We ran r²SCAN on monoclinic ZnAg2F8 (P2_1/c) and found that its maximum phonon wavenumber is 628 1/cm, its ⟨ω_ph⟩ is 267 1/cm, its Θ_D from the first moment of the phonon DOS is 513 K, its largest frequency gap in the phonon band structure is 75 1/cm, its zero-point vibrational energy is 49.7 meV/atom and its gravimetric heat capacity at constant volume (298 K) is 0.535 kJ/(kg K).
When half-Heusler lithium zinc arsenide is calculated with r²SCAN, the maximum phonon wavenumber is 377 1/cm, the maximum ω_LO(Γ) is 361 1/cm, the ⟨ω_ph⟩ is 208 1/cm, the Θ_D from the first moment of the phonon DOS is 399 K, the largest frequency gap in the phonon band structure is 125 1/cm and the zero-point vibrational energy is 38.7 meV/atom.
When rock-salt calcium polonide is calculated with r2SCAN+rVV10, the maximum phonon wavenumber is 213 1/cm, the maximum ω_LO(Γ) is 199 1/cm, the ⟨ω_ph⟩ is 109 1/cm, the Θ_D from the first moment of the phonon DOS is 210 K, the largest frequency gap in the phonon band structure is 50 1/cm and the zero-point vibrational energy is 20.3 meV/atom.
When cubic Y2CaO4 (Fd-3m) is calculated with r²SCAN, the maximum phonon wavenumber is 588 1/cm, the maximum ω_LO(Γ) is 588 1/cm, the ⟨ω_ph⟩ is 308 1/cm, the Θ_D from the first moment of the phonon DOS is 591 K, the largest frequency gap in the phonon band structure is 57 1/cm and the zero-point vibrational energy is 57.3 meV/atom.
We ran r²SCAN on orthorhombic YRaLiS3 (Cmcm) and found that its maximum phonon wavenumber is 449 1/cm, its maximum ω_LO(Γ) is 449 1/cm, its ⟨ω_ph⟩ is 205 1/cm, its Θ_D from the first moment of the phonon DOS is 394 K, its largest frequency gap in the phonon band structure is 49 1/cm and its zero-point vibrational energy is 38.2 meV/atom.
We ran r²SCAN on Sc3BO6 (Cmc21) and found that its maximum phonon wavenumber is 982 1/cm, its maximum ω_LO(Γ) is 982 1/cm, its ⟨ω_ph⟩ is 452 1/cm, its Θ_D from the first moment of the phonon DOS is 867 K, its largest frequency gap in the phonon band structure is 49 1/cm and its zero-point vibrational energy is 84.1 meV/atom.
We ran r2SCAN+U on MnGeTeO6 (P312) and found that its maximum phonon wavenumber is 737 1/cm, its ⟨ω_ph⟩ is 406 1/cm, its Θ_D from the first moment of the phonon DOS is 779 K, its largest frequency gap in the phonon band structure is 18 1/cm, its zero-point vibrational energy is 75.5 meV/atom and its gravimetric heat capacity at constant volume (298 K) is 0.458 kJ/(kg K).
We ran r2SCAN+rVV10 on tetragonal LiFrPo (P4/nmm) and found that its maximum phonon wavenumber is 302 1/cm, its maximum ω_LO(Γ) is 302 1/cm, its ⟨ω_ph⟩ is 115 1/cm, its Θ_D from the first moment of the phonon DOS is 220 K, its largest frequency gap in the phonon band structure is 147 1/cm and its zero-point vibrational energy is 21.4 meV/atom.
When monoclinic Sn5O6 (P2_1/c) is calculated with r2SCAN+rVV10, the maximum phonon wavenumber is 719 1/cm, the ⟨ω_ph⟩ is 298 1/cm, the Θ_D from the first moment of the phonon DOS is 572 K, the largest frequency gap in the phonon band structure is 83 1/cm, the zero-point vibrational energy is 55.5 meV/atom and the gravimetric heat capacity at constant volume (298 K) is 0.323 kJ/(kg K).
When orthorhombic RhLi3H4 (Cmcm) is calculated with r²SCAN, the maximum phonon wavenumber is 1918 1/cm, the ⟨ω_ph⟩ is 679 1/cm, the Θ_D from the first moment of the phonon DOS is 1303 K, the largest frequency gap in the phonon band structure is 546 1/cm, the zero-point vibrational energy is 126.3 meV/atom and the gravimetric heat capacity at constant volume (298 K) is 0.875 kJ/(kg K).
We ran r²SCAN on orthorhombic MoMg3N3 (Cmcm) (remark: may be too low, without LO-TO splitting) and found that its maximum phonon wavenumber is 828 1/cm.
We ran r²SCAN on monoclinic Zn2As2O7 (zinc pyroarsenate) (C2/c) and found that its maximum phonon wavenumber is 964 1/cm, its maximum ω_LO(Γ) is 964 1/cm, its ⟨ω_ph⟩ is 387 1/cm, its Θ_D from the first moment of the phonon DOS is 742 K, its largest frequency gap in the phonon band structure is 243 1/cm and its zero-point vibrational energy is 71.9 meV/atom.
When cubic Ru4Sc11 (Fm-3m) is calculated with r²SCAN, the maximum phonon wavenumber is 289 1/cm, the ⟨ω_ph⟩ is 167 1/cm, the Θ_D from the first moment of the phonon DOS is 320 K, the largest frequency gap in the phonon band structure is 0 1/cm, the zero-point vibrational energy is 31.1 meV/atom and the gravimetric heat capacity at constant volume (298 K) is 0.391 kJ/(kg K).
We ran r²SCAN on chalcopyrite BeSnAs2 (I-42d) and found that its maximum phonon wavenumber is 526 1/cm, its maximum ω_LO(Γ) is 526 1/cm, its ⟨ω_ph⟩ is 237 1/cm, its Θ_D from the first moment of the phonon DOS is 455 K, its largest frequency gap in the phonon band structure is 204 1/cm and its zero-point vibrational energy is 44.1 meV/atom.
We ran r2SCAN+U on MgCoSiO4 (Pnma) and found that its maximum phonon wavenumber is 1036 1/cm, its maximum ω_LO(Γ) is 1036 1/cm, its ⟨ω_ph⟩ is 443 1/cm, its Θ_D from the first moment of the phonon DOS is 849 K, its largest frequency gap in the phonon band structure is 214 1/cm and its zero-point vibrational energy is 82.3 meV/atom.
We ran r²SCAN on Na8TiAs4 (Fd-3m) and found that its maximum phonon wavenumber is 319 1/cm, its maximum ω_LO(Γ) is 319 1/cm, its ⟨ω_ph⟩ is 151 1/cm, its Θ_D from the first moment of the phonon DOS is 289 K, its largest frequency gap in the phonon band structure is 69 1/cm and its zero-point vibrational energy is 28.0 meV/atom.
We ran r2SCAN+rVV10 on orthorhombic ZnMgSe2 (Pmn2_1) and found that its maximum phonon wavenumber is 331 1/cm, its maximum ω_LO(Γ) is 331 1/cm, its ⟨ω_ph⟩ is 174 1/cm, its Θ_D from the first moment of the phonon DOS is 334 K, its largest frequency gap in the phonon band structure is 47 1/cm and its zero-point vibrational energy is 32.4 meV/atom.
We ran r²SCAN on Sc2Fe3Si (P63/mmc) (remark: may be too low, without LO-TO splitting) and found that its maximum phonon wavenumber is 362 1/cm.
We ran r²SCAN on tetragonal Cu2ErGe2 (I4/mmm) and found that its maximum phonon wavenumber is 286 1/cm, its ⟨ω_ph⟩ is 151 1/cm, its Θ_D from the first moment of the phonon DOS is 290 K, its largest frequency gap in the phonon band structure is 37 1/cm, its zero-point vibrational energy is 28.1 meV/atom and its gravimetric heat capacity at constant volume (298 K) is 0.269 kJ/(kg K).
When tetragonal Cu2CaF11 (I4/mcm) is calculated with r²SCAN (remark: has imaginary modes; may be too low, without LO-TO splitting), the maximum phonon wavenumber is 720 1/cm.
When orthorhombic LaRbF4 (Pnma) is calculated with r²SCAN, the maximum phonon wavenumber is 411 1/cm, the maximum ω_LO(Γ) is 411 1/cm, the ⟨ω_ph⟩ is 203 1/cm, the Θ_D from the first moment of the phonon DOS is 389 K, the largest frequency gap in the phonon band structure is 0 1/cm and the zero-point vibrational energy is 37.7 meV/atom.
When rhombohedral MgY2GeO6 (R-3) is calculated with r²SCAN, the maximum phonon wavenumber is 748 1/cm, the ⟨ω_ph⟩ is 365 1/cm, the Θ_D from the first moment of the phonon DOS is 699 K, the largest frequency gap in the phonon band structure is 31 1/cm, the zero-point vibrational energy is 67.8 meV/atom and the gravimetric heat capacity at constant volume (298 K) is 0.508 kJ/(kg K).
We ran r²SCAN on orthorhombic Ga4Ca3O9 (Cmm2) and found that its maximum phonon wavenumber is 791 1/cm, its maximum ω_LO(Γ) is 791 1/cm, its ⟨ω_ph⟩ is 351 1/cm, its Θ_D from the first moment of the phonon DOS is 674 K, its largest frequency gap in the phonon band structure is 26 1/cm and its zero-point vibrational energy is 65.3 meV/atom.
We ran r²SCAN on tetragonal In8CoY2 (P4/mmm) and found that its maximum phonon wavenumber is 200 1/cm, its ⟨ω_ph⟩ is 114 1/cm, its Θ_D from the first moment of the phonon DOS is 219 K, its largest frequency gap in the phonon band structure is 0 1/cm, its zero-point vibrational energy is 21.2 meV/atom and its gravimetric heat capacity at constant volume (298 K) is 0.231 kJ/(kg K).
We ran r²SCAN on CaPtO3 (Cmcm) and found that its maximum phonon wavenumber is 694 1/cm, its maximum ω_LO(Γ) is 694 1/cm, its ⟨ω_ph⟩ is 371 1/cm, its Θ_D from the first moment of the phonon DOS is 711 K, its largest frequency gap in the phonon band structure is 0 1/cm and its zero-point vibrational energy is 68.9 meV/atom.
When cubic GaSi23 (Pm-3n) is calculated with r²SCAN, the maximum phonon wavenumber is 473 1/cm, the ⟨ω_ph⟩ is 307 1/cm, the Θ_D from the first moment of the phonon DOS is 589 K, the largest frequency gap in the phonon band structure is 0 1/cm, the zero-point vibrational energy is 57.1 meV/atom and the gravimetric heat capacity at constant volume (298 K) is 0.682 kJ/(kg K).
We ran r²SCAN on NaBiF6 (R-3) and found that its maximum phonon wavenumber is 598 1/cm, its maximum ω_LO(Γ) is 598 1/cm, its ⟨ω_ph⟩ is 253 1/cm, its Θ_D from the first moment of the phonon DOS is 485 K, its largest frequency gap in the phonon band structure is 239 1/cm and its zero-point vibrational energy is 47.0 meV/atom.
When monoclinic LaP3O9 (lanthanum polyphosphate) (Cc) is calculated with r²SCAN, the maximum phonon wavenumber is 1311 1/cm and the maximum ω_LO(Γ) is 1311 1/cm.
We ran r2SCAN+U on double perovskite CoCa2TeO6 and found that its maximum phonon wavenumber is 730 1/cm, its maximum ω_LO(Γ) is 718 1/cm, its ⟨ω_ph⟩ is 347 1/cm, its Θ_D from the first moment of the phonon DOS is 666 K, its largest frequency gap in the phonon band structure is 45 1/cm and its zero-point vibrational energy is 64.6 meV/atom.
We ran r²SCAN on rhombohedral Al4CdAs4S (R3m) and found that its maximum phonon wavenumber is 474 1/cm, its maximum ω_LO(Γ) is 474 1/cm, its ⟨ω_ph⟩ is 227 1/cm, its Θ_D from the first moment of the phonon DOS is 436 K, its largest frequency gap in the phonon band structure is 47 1/cm and its zero-point vibrational energy is 42.3 meV/atom.
When MgGeF6 (R-3) is calculated with r²SCAN, the maximum phonon wavenumber is 715 1/cm, the maximum ω_LO(Γ) is 715 1/cm, the ⟨ω_ph⟩ is 339 1/cm, the Θ_D from the first moment of the phonon DOS is 651 K, the largest frequency gap in the phonon band structure is 31 1/cm and the zero-point vibrational energy is 63.1 meV/atom.
When orthorhombic Hf2CuLaN4 (Cmcm) is calculated with r²SCAN, the maximum phonon wavenumber is 747 1/cm, the maximum ω_LO(Γ) is 747 1/cm, the ⟨ω_ph⟩ is 310 1/cm, the Θ_D from the first moment of the phonon DOS is 596 K, the largest frequency gap in the phonon band structure is 31 1/cm and the zero-point vibrational energy is 57.7 meV/atom.